formula	symmetry	theory	calculated single-spin-channel band gap [eV]
Cr8CuMn3Se16	R3m	HSE06	2.51
Ag2FeO6Te	R-3	HSE06	3.02